First-principles data

Task: estimate the MACE-MPA-0 (machine-learned potential) result for Sc2HfInC [P4/mmm] (+1.5% uniaxial strain along [110]).
Answer: atomic volume 18.7 Å3/atom

Q: What does CHGNet 0.3.0 (machine-learned potential) give for SrAlO3 [Pm-3m]?
A: The atomic volume is 11.3 Å3/atom.

Q: What does r²SCAN give for MgYPdAg [F-43m]?
A: The atomic volume is 20.0 Å3/atom.

Q: What does r²SCAN give for HfTaPdSi2 [Cm]?
A: The atomic volume is 15.7 Å3/atom.